Q: What does ωB97M-V//ωB97X-D3(BJ) give for the gas-phase dissociative electron attachment e⁻ + NHtBu → NtBu⁻ + H (parent molecule: tert-butylaminyl radical) (remark: not checked against measurements)?
A: The thermochemical threshold energy at 0 K is 3.36 eV.

Task: estimate the CCSD(T)//ωB97X-D3(BJ) result for the gas-phase dissociative electron attachment e⁻ + PbO2 → PbO⁻ + O (remark: not checked against measurements; some of this molecule's thresholds have a large triples correction).
Answer: thermochemical threshold energy at 0 K 0.94 eV

Task: estimate the B2GP-PLYP-D3(BJ)//ωB97X-D3(BJ) result for the gas-phase dissociative electron attachment e⁻ + AlMe2(CH2Ph) → AlMe2 + CH2Ph⁻ (remark: not checked against measurements).
Answer: thermochemical threshold energy at 0 K 2.18 eV

Q: What does PBE0-D3(BJ)//ωB97X-D3(BJ) give for dissociative electron attachment to gas-phase Si3Cl8 forming SiCl3⁻ and Si(SiCl3)Cl2 (parent molecule: octachlorotrisilane) (remark: not checked against measurements)?
A: The thermochemical threshold energy at 0 K is 0.31 eV.

Q: What does B2GP-PLYP-D3(BJ)//ωB97X-D3(BJ) give for the reaction RhCl2(NH2)(g) + e⁻ → RhCl(NH2)⁺(g) + Cl(g) + 2e⁻ (remark: not checked against measurements; a ground state's spin is unsure)?
A: The thermochemical threshold energy at 0 K is 11.85 eV.

Q: What does B2GP-PLYP-D3(BJ)//ωB97X-D3(BJ) give for the ZnF + Cl⁻ channel of DEA to gaseous ZnFCl (remark: not checked against measurements)?
A: The thermochemical threshold energy at 0 K is 0.78 eV.

Task: estimate the CCSD(T)//ωB97X-D3(BJ) result for the gas-phase dissociative electron attachment e⁻ + Mg(NMe2) → Mg + NMe2⁻ (remark: not checked against measurements).
Answer: thermochemical threshold energy at 0 K 0.80 eV

Q: What does PBE0-D3(BJ)//ωB97X-D3(BJ) give for the gas-phase dissociative electron attachment e⁻ + TeH(NEtMe) → TeH⁻ + NEtMe (remark: not checked against measurements)?
A: The thermochemical threshold energy at 0 K is -0.41 eV.

Task: estimate the PBE0-D3(BJ)//ωB97X-D3(BJ) result for the process e⁻ + C(OH) → C⁻ + OH (DEA, gas phase) (remark: not checked against measurements).
Answer: thermochemical threshold energy at 0 K 4.23 eV

Task: estimate the CCSD(T)//ωB97X-D3(BJ) result for the gas-phase dissociative ionization e⁻ + n-C6H14 → nBu + C2H5⁺ + 2 e⁻ (parent molecule: hexane).
Answer: thermochemical threshold energy at 0 K 11.83 eV

Q: What does ωB97M-V//ωB97X-D3(BJ) give for the gas-phase ion-pair formation e⁻ + GeMe(OMe)3 → Ge(OMe)3⁺ + CH3⁻ + e⁻ (remark: not checked against measurements)?
A: The thermochemical threshold energy at 0 K is 10.48 eV.

Q: What does B2GP-PLYP-D3(BJ)//ωB97X-D3(BJ) give for the gas-phase dissociative electron attachment e⁻ + TeH(SiH3) → Te(SiH3) + H⁻ (remark: not checked against measurements)?
A: The thermochemical threshold energy at 0 K is 2.12 eV.

Task: estimate the r²SCAN-D4//ωB97X-D3(BJ) result for the gas-phase dissociative ionization e⁻ + Mo(O)Et → MoEt + O⁺ + 2 e⁻ (remark: not checked against measurements).
Answer: thermochemical threshold energy at 0 K 19.85 eV

Q: What does B2GP-PLYP-D3(BJ)//ωB97X-D3(BJ) give for the process e⁻ + HfCl(OH)2 → HfCl(OH)⁻ + OH (DEA, gas phase) (remark: not checked against measurements)?
A: The thermochemical threshold energy at 0 K is 4.82 eV.

Q: What does PBE0-D3(BJ)//ωB97X-D3(BJ) give for the gas-phase dipolar dissociation e⁻ + ZrF4(CO) → ZrF4⁻ + CO⁺ + e⁻ (remark: not checked against measurements)?
A: The thermochemical threshold energy at 0 K is 13.69 eV.

Task: estimate the B2GP-PLYP-D3(BJ)//ωB97X-D3(BJ) result for the gas-phase dissociative ionization e⁻ + Ir(iPr-amd) → Ir + iPr-amd⁺ (rearranged) + 2 e⁻ (iPr-amd: N,N'-diisopropylacetamidinato) (remark: not checked against measurements; includes a large, rough spin-orbit shift).
Answer: thermochemical threshold energy at 0 K 8.88 eV

Task: estimate the ωB97M-V//ωB97X-D3(BJ) result for the reaction GeFCl3(g) + e⁻ → GeCl3⁺(g) + F(g) + 2e⁻ (remark: not checked against measurements).
Answer: thermochemical threshold energy at 0 K 13.55 eV

Q: What does r²SCAN-D4//ωB97X-D3(BJ) give for the gas-phase dissociative electron attachment e⁻ + WF5(NEt2) → WF4(NEt2) + F⁻ (remark: not checked against measurements)?
A: The thermochemical threshold energy at 0 K is 1.55 eV.

Task: estimate the r²SCAN-D4//ωB97X-D3(BJ) result for the NH3⁺ + AlH2 + 2e⁻ fragmentation channel of gas-phase AlH2(NH3) under electron impact (remark: not checked against measurements).
Answer: thermochemical threshold energy at 0 K 10.97 eV

Task: estimate the CCSD(T)//ωB97X-D3(BJ) result for the gas-phase ion-pair formation e⁻ + ZrCpCl → ZrCp⁺ + Cl⁻ + e⁻ (remark: not checked against measurements).
Answer: thermochemical threshold energy at 0 K 7.58 eV

Q: What does ωB97M-V//ωB97X-D3(BJ) give for the TiCl(OH) + Cl⁻ channel of DEA to gaseous TiCl2(OH) (remark: not checked against measurements)?
A: The thermochemical threshold energy at 0 K is 1.06 eV.

Q: What does PBE0-D3(BJ)//ωB97X-D3(BJ) give for the gas-phase dissociative electron attachment e⁻ + SnClBr2 → SnBr2⁻ + Cl (remark: not checked against measurements)?
A: The thermochemical threshold energy at 0 K is 0.28 eV.

Task: estimate the ωB97M-V//ωB97X-D3(BJ) result for the gas-phase dissociative electron attachment e⁻ + ZnMe(iPr) → ZnMe + iPr⁻ (remark: not checked against measurements).
Answer: thermochemical threshold energy at 0 K 2.94 eV

Q: What does ωB97M-V//ωB97X-D3(BJ) give for the gas-phase dissociative electron attachment e⁻ + MgH(iPr) → Mg(iPr)⁻ + H (remark: not checked against measurements)?
A: The thermochemical threshold energy at 0 K is 2.05 eV.